Computed values

[DFT (LDA)] Ba2RuZnN (barium ruthenium zinc nitride) in P4/mmm, no. 123: elastic stiffness c33 = 312.7 GPa, elastic stiffness c44 = 23.10 GPa, Hill-averaged Poisson ratio = 0.294, longitudinal wave velocity of the polycrystalline aggregate = 4.254 km s⁻¹, polycrystalline transverse sound velocity = 2.296 km s⁻¹, Debye characteristic temperature from elastic data = 266.2 K
[WC] BaVO3 (barium vanadium oxide) in Pm-3m, no. 221: near-Fermi-level density of states (DOS, window half-width ≈ 0.2 eV) = 0.345 states/eV per atom
[DFT-HSE06] Zn6Hg2S6TeSe in Imm2, -1.6% biaxial strain in the (001) plane: electron effective mass m* = 0.15 m_e
[HISS] MnGeN2 in P63/mmc: lowest ω_opt(Γ) (< 0 if imaginary) = 65.61 cm⁻¹